Calculated properties

Within r²SCAN+rVV10, SrAg2SiSe4 [I222, No. 23] is found to have a heat of formation of -0.86 eV atom⁻¹.

Within r²SCAN+rVV10, BaSnF6 [R-3] is found to have a heat of formation of -3.42 eV atom⁻¹.

Co(SO4)F [P-1, No. 2] was studied in r²SCAN+rVV10, where its heat of formation equals -1.52 eV atom⁻¹.

Within r2SCAN meta-GGA, AgPS3 [C2/m, No. 12] is found to have a heat of formation of -0.24 eV atom⁻¹.